Computed values

orthorhombic AuCa2Ga in Amm2 | LDA | electronic density of states near the Fermi level (within about 0.2 eV) 0.794 states/eV per atom | mean Fermi speed 4.260 10⁵ m/s
hexagonal CuGa2Ti6(10-10) slab in P-62m, 18.8 Å film | vdW-DF3-opt2 | electronic density of states near the Fermi level (within about 0.2 eV) 1.319 states/eV per atom